DFT (r2SCAN) gives the Cu1 In1 O4 Zn2 (11-20) surface (space group P-3m1, #164) a γ_surf of 1.1 J m-2.
DFT (r2SCAN) predicts that Zn3Ga7Ge3N13 (space group P63) has a theoretical band gap of 1.8 eV.
DFT (r2SCAN) predicts that the Ir4 Pt4 Ta1 W3 (010) surface (space group C2/m, #12) has an electron work function of 5.1 eV.
r²SCAN+rVV10 predicts that N2 Ti1 Zn1 (space group Cc, #9) has a formation energy per atom of -1.1 eV/atom.